First-principles data

We ran HSE06 on r²SCAN geometries on a Ga atom (bonded to 4 O; to 5 O without the defect; 3.41 Å from the defect) at interstitial H (charge -1; as a hydroxyl; nearest metals Ga at 2.4 Å, Zn at 2.5 Å, In at 3.1 Å, Ga at 3.4 Å and Zn at 3.7 Å) in amorphous In-Ga-Zn oxide (In:Ga:Zn = 1:3:2) (remark: such values missed their lab check; a learned potential made the glass; it may ionize in a larger cell; metals trap two of the electrons, and in HSE06 such forms are almost never as stable as charge +1) and found that its NQCC C_Q for Ga-71 is -21.0 MHz.
We ran ωB97X-D3(BJ) on gaseous SiOBr⁻ (singlet, anion of: bromooxosilicon) and found that its Hirshfeld charge q(Si) is 0.02 e, its Hirshfeld charge q(O) is -0.56 e and its Hirshfeld charge q(Br) is -0.46 e.
We ran optB88-vdW//rev-vdW-DF2 on the reaction Ti(N(CH3)2)3(Cp)* + H* → Ti(N(CH3)2)3* + CpH* on Al-terminated γ-TiAl(110) (remark: this method puts whole depositions too far uphill) and found that its reaction energy E_rxn, non-interacting separate adsorbates is -0.32 eV.
We ran ωB97M-V//ωB97X-D3(BJ) on gaseous AsF2Cl (name: chlorodifluoroarsine) and found that its IP_vert is 11.81 eV.
We ran PBE0-D3(BJ)//ωB97X-D3(BJ) on the gas-phase ion-pair formation e⁻ + SiH2(AsH3) → SiH(AsH3)⁺ + H⁻ + e⁻ (remark: not checked against measurements) and found that its thermochemical threshold at 0 K is 9.48 eV.
When an O atom (neighbours Ga at 1.97 Å (which has 4 O), Ga at 1.99 Å (4 O), Ga at 2.02 Å (4 O), Zn at 2.20 Å (5 O); 2.43 Å from the defect) at an O vacancy (charge +2; the missing O was bonded to 1 Ga and 2 Zn; nearest metals Zn at 1.9 Å, Ga at 2.1 Å, Zn at 2.6 Å, Zn at 2.8 Å and Zn at 3.3 Å) in amorphous InGaZnO4 is calculated with HSE06 ΔSCF on r²SCAN geometries (remark: not checked against measurements; a learned potential made the glass; without the cell's charged background, about 0.2 eV higher per unit of positive charge), the O 1s BE shift vs. mean O BE of the defect-free film is 0.91 eV.
We ran rev-vdW-DF2//r²SCAN+rVV10 on the reaction O-H* + hexyne → O-(hexyne·H)* (hexyne = 3-hexyne) on Cu2O(100) slab with 5.6 bridge-bonded OH per nm² (native Cu oxide model) (1.43 nm² cell) (remark: not checked against measurements) and found that its ΔEr for forming the adsorbed products from the non-interacting reactants is -1.33 eV.
When the reaction H2O(g) → OH* + H* (dissociative adsorption; OH goes to the Si atom and H to the Ge atom) at the two atoms of one dimer (bare Si and bare Ge) on hydrogen-passivated (2×1) reconstruction of the silicon (001) surface, outside the reaction site (2.36 nm² cell) is calculated with RPBE//r²SCAN+rVV10 (remark: not checked against measurements), the adsorption energy prior to reaction, negative for binding is -0.34 eV and the reaction energy relative to the separated reactants is -1.77 eV.
When restructured clean β-Ga2O3(010) after a surface uptake of 5.1 HBr nm⁻² (1.37 nm² cell) is calculated with HSE06//r²SCAN+rVV10 (remark: a rebuilt layer, which a real surface needn't reach), the modification-induced vacuum level shift, measured against the potential deep inside the slab is -0.47 eV.
When the gas-phase dissociative electron attachment e⁻ + TaMe3 → TaMe2⁻ + CH3 is calculated with ωB97M-V//ωB97X-D3(BJ) (remark: not checked against measurements; a ground state's spin is unsure; spin-contaminated), the thermochemical threshold at 0 K is 2.66 eV.
We ran r²SCAN+rVV10 on an N atom (bonded to O, and to 3 Ru of the surface) of intact adsorbed NO on Ru(0001), with a full layer of H in fcc hollows (coverage 0.99 per nm²) (remark: a bond of the surface opens) and found that its bond length d(N-O) is 1.20 Å, its shortest N–Ru bond length to the surface is 2.03 Å, its longest N–Ru(surf) bond length is 2.09 Å and its vertical offset Δz from the highest non-H atom of the pre-adsorption surface is 1.5 Å.
We ran rev-vdW-DF2 on adsorbed Al(C2H5)2(acac) on the mixed Al/Rh-terminated RhAl(110) surface (acac: acetylacetonate) (remark: this method missed its lab check) and found that its energy of adsorption (negative = exothermic) is -1.66 eV and its ΔE_form (ref. Al(s), CH4(g), H2O(g), H2(g)) is 4.57 eV.
We ran transition-state theory on HSE06-D3(BJ)//r²SCAN+rVV10 on the reaction Mo(CO)6 → Mo(CO)5* + CO on (0001) surface of β-Si3N4 bearing 6.0 chlorine atoms and 6.0 NH groups per square nanometer (1.50 nm² cell, gas at 10 Pa) (remark: r2SCAN+rVV10 missed its lab check on sticking probabilities) and found that its Ea(from adsorbed state, 250 °C) in the Arrhenius rate law is 1.51 eV, its decadic logarithm of the rate coefficient in s⁻¹ for reaction out of the adsorbed state at 250 °C is -1.1, its log10 kr (reverse reaction, kr in s⁻¹) at 250 °C is 7.8 and its decadic logarithm of the reaction probability per incident molecule at 250 °C is -14.3.
We ran r²SCAN+rVV10 on a surface Hf atom (bonded to 6 O, and to N of the adsorbate; 1.6 Å below the adsorbate-free surface's top heavy atom) beside the adsorbed product of the step (O)2Hf(NMe2)2* + H2O → (O)2Hf(NMe2)(OH)* + HNMe2 (earlier: Hf(NMe2)4 binds at O-H and loses NMe2 as HNMe2, then the grafted group loses NMe2 as HNMe2 to another O-H) on (-111)-oriented monoclinic HfO2 after surface hydroxylation (2.3 × 10¹⁴ terminal and 2.3 × 10¹⁴ bridging OH groups/cm²) (coverage 0.76 per nm²) (remark: the product may have lower forms) and found that its smallest bond length d(Hf–O) is 2.08 Å, its maximum bond distance r_max(Hf–O) is 2.26 Å and its Hf–N(ads) bond length is 2.37 Å.
We ran HSE06//r²SCAN+rVV10 on the removal of one surface atom as AlBr3(g) on initially bare AlN(10-10), after replacing 1.1 N per nm² by 3 Br each (0.93 nm² cell) (remark: not checked against measurements; an upper bound) and found that its removal energy at the easiest site found, with any ligands taken from the surface is 6.36 eV.
When CH3NCH surface species on a Mo5Si3(110) slab with silicon termination is calculated with rev-vdW-DF2 (remark: this method missed its lab check), the formation energy E_f with respect to gaseous CH4, NH3 and H2 is 1.48 eV.